Calculated properties

Calculations on strontium bismuth telluride (Sr<sub>3</sub>Bi<sub>2</sub>Te<sub>6</sub>) (R-3m) with TASK yield a computed minimum vertical band gap of 1.217 eV.

Calculations on indium gallium aluminum arsenide (InGa<sub>3</sub>Al<sub>3</sub>As<sub>7</sub>) (R3m) (-2.25% biaxial strain in the (0001) plane) with PET-OMat-S+D3(BJ) (machine-learned potential) yield a mean atomic volume of 22.9 A^3/atom.

With DFT-r2SCAN, we obtain for RuPt3 (P4/nmm) (at 5 GPa) an a-axis lattice constant of 2.723 angstrom, a c-axis lattice parameter of 15.79 angstrom, a ρ<sub>calc</sub> of 19.47 g/cm3, a ⟨d<sub>NN</sub>⟩ of 2.690 angstrom, a smallest first-neighbour distance of ruthenium of 2.593 angstrom and a maximum first-shell Ru–neighbour separation r<sub>max</sub> of 2.747 angstrom.

With rev-vdW-DF2, we obtain for ZrTe<sub>2</sub> (zirconium(IV) telluride) (P6<sub>3</sub>/mmc) a mean atomic volume of 30.7 A^3/atom.

Calculations on Sn<sub>3</sub>AsO<sub>4</sub>F<sub>3</sub> (R3) with SevenNet-l3i5 (machine-learned potential) yield an enthalpy of formation of -1.71 eV atom⁻¹.

Calculations on Ca4AgPd3Zn2 (C2) with DFT-r2SCAN yield a DOS near E<sub>F</sub> (about ±0.2 eV) of 0.430 states/eV per atom, an arithmetic mean of the Voigt and Reuss shear moduli of 25.89 GPa, a Hill-averaged Young's modulus of 68.31 GPa, a VRH Poisson's ratio of 0.319, a longitudinal wave speed c<sub>L</sub> in a polycrystal of 4.220 km/s and a S-wave velocity of the polycrystalline material of 2.175 km/s.

With DFT-PBEsol, we obtain for hafnium ruthenium nitride (Hf<sub>4</sub>RuN<sub>4</sub>) (I4/m) a mean atomic volume of 12.1 A^3/atom.

With PBEsol+DMFT, we obtain for CrZnSi<sub>4</sub>O<sub>10</sub> (P4/ncc) a largest paramagnetic-state d-shell local moment at long times of 3.917 Bohr magnetons and a max. instantaneous d moment of 3.969 Bohr magnetons.

Calculations on WTeO<sub>6</sub> (P2/m) with DFT-r2SCAN yield a ρ<sub>calc</sub> of 5.787 g/cm3, a ⟨d<sub>NN</sub>⟩ of 1.894 angstrom, an a-axis lattice constant of 7.276 angstrom, a cell length b of 7.574 angstrom, a c-axis lattice parameter of 7.314 angstrom and an angle β between the conventional lattice vectors a and c of 119.5 degrees.

With DFT-r2SCAN, we obtain for copper tin telluride (Cu<sub>2</sub>SnTe<sub>3</sub>) (Cmc2<sub>1</sub>) (-2% biaxial strain in the (001) plane) a computed bandgap energy of 0.00 eV.

Calculations on Al<sub>4</sub>In<sub>3</sub>AsP<sub>6</sub> (R3m) with DFT-PBEsol yield a mean atomic volume of 22.8 A^3/atom.

Calculations on the Nb-Al-Mo compound Nb<sub>3</sub>Al<sub>2</sub>Mo<sub>3</sub> (Immm) with r2SCAN+rVV10 yield a mean atomic volume of 16.3 A^3/atom.

Calculations on the Mn-Cu-Cd compound Mn<sub>3</sub>Cu<sub>2</sub>Cd<sub>3</sub> (Immm) with DFT-r2SCAN yield a magnetic moment of 1.52 Bohr magnetons per atom.

With DFT-PBEsol, we obtain for Al<sub>3</sub>Sc<sub>2</sub>SiGe (P-1) (+1.5% biaxial strain in the (001) plane) a mean atomic volume of 17.4 A^3/atom.

Calculations on ScY<sub>6</sub>BN<sub>8</sub> (P2/m) with DFT-r2SCAN yield a mean bond length between the B site and its 6 nearest neighbours of 2.282 angstrom.

With rVV10, we obtain for ordered Zr<sub>0.2</sub>Ti<sub>0.8</sub>O<sub>2</sub> (P-3m1) a lowest optical phonon frequency at Γ (imaginary shown as negative) of -108.3 1/cm.

With DFT-r2SCAN, we obtain for the Pd-Ir compound Pd<sub>3</sub>Ir (P6<sub>3</sub>/mmc) a DOS near E<sub>F</sub> (about ±0.2 eV) of 1.758 states/eV per atom.

With PET-MAD-S 1.6 (machine-learned potential), we obtain for Y2Mo2C3 (C2/m) a bulk modulus B of 117 GPa.

Calculations on lead calcium oxide (PbCa<sub>3</sub>O<sub>4</sub>) (Pm-3m) with DFT-PBEsol yield a computed bandgap energy of 0.65 eV.

Calculations on the Ca-Au-Ga-Al compound Ca<sub>2</sub>Au<sub>2</sub>Ga<sub>3</sub>Al (Cm) (at 8 GPa) with optB86b-vdW yield a DOS near E<sub>F</sub> (about ±0.2 eV) of 0.293 states/eV per atom.

With DFT (LDA), we obtain for strontium calcium arsenide (SrCa<sub>2</sub>As<sub>2</sub>) (P-3m1) a CBM effective mass of 0.64 m_e.

With r2SCAN+D3(BJ), we obtain for V<sub>4</sub>S<sub>5</sub>Se<sub>2</sub>Te (P3m1) a ρ<sub>calc</sub> of 4.723 g/cm3, a ⟨d<sub>NN</sub>⟩ of 2.417 angstrom, an a-axis lattice constant of 3.260 angstrom, a c-axis lattice parameter of 24.82 angstrom and a mean bond length between the V site and its 6 nearest neighbours of 2.432 angstrom.

With PBEsol+D3, we obtain for C<sub>2</sub>N<sub>2</sub>S<sub>2</sub>Se (Pnma) (+3.6% biaxial strain in the (001) plane) a computed minimum vertical band gap of 2.108 eV.

With DFT-r2SCAN, we obtain for manganese cobalt tin silicide (Mn<sub>4</sub>Co<sub>8</sub>Sn<sub>3</sub>Si) (R-3m) (remark: doubtful: the average over energy may be far from the value at the Fermi level itself, and can even change the other way) a spin polarization near E<sub>F</sub> of 23.86 %.

With r2SCAN+rVV10, we obtain for FeI3 (P-31m) an elastic stiffness coefficient c<sub>44</sub> of 3.81 GPa, a maximum spin magnetic moment on a single atom of 3.852 Bohr magnetons and a VRH Poisson's ratio of 0.251.

With DFT-HSE06, we obtain for uranium nickel germanide (UNi<sub>2</sub>Ge<sub>2</sub>) (I4/mmm) (remark: not the ground state) a DOS near E<sub>F</sub> (about ±0.2 eV) of 0.343 states/eV per atom, a spin polarization near E<sub>F</sub> of -2.36 % and a maximum spin magnetic moment on a single atom of 2.081 Bohr magnetons.

With vdW-DF-cx, we obtain for the Y-Zn-In compound Y<sub>2</sub>Zn<sub>2</sub>In (P4/mbm) (remark: doubtful: it includes the strain energy of another functional's geometry) an enthalpy of formation of -0.52 eV atom⁻¹.

With DFT-PBEsol, we obtain for lithium niobium nitride (Li<sub>7</sub>Nb<sub>12</sub>N<sub>24</sub>) (P-1) a ρ<sub>calc</sub> of 4.888 g/cm3, a ⟨d<sub>NN</sub>⟩ of 1.920 angstrom, an a-axis lattice constant of 5.260 angstrom, a cell length b of 9.246 angstrom, a c-axis lattice parameter of 10.69 angstrom and a mean first-shell distance at the N site of 2.139 angstrom.

Calculations on C<sub>10</sub>H<sub>6</sub>Te<sub>2</sub> (P-1) (-2.4% biaxial strain in the (001) plane) with rVV10 yield an energy relative to the unstrained structure of 1.283 meV atom⁻¹ and an avg. in-plane stress (+ = tension) of -0.862 GPa.

Calculations on gold germanide (Au<sub>2</sub>Ge) (Fm-3m) with DFT-r2SCAN yield a ⟨d<sub>NN</sub>⟩ of 2.660 angstrom, an a-axis lattice constant of 6.143 angstrom and a mean bond length between the Ge site and its 8 nearest neighbours of 2.660 angstrom.

Calculations on Hf2Ti2MoIr3 (I-4m2) (+1% biaxial strain in the (001) plane) with DFT-HSE06 yield a computed bandgap energy of 0.00 eV.

With DFT-PBEsol, we obtain for 2H-CuAlO2 (P63/mmc) (+0.5% biaxial strain in the (10-10) plane) a CBM effective mass of 0.66 m_e.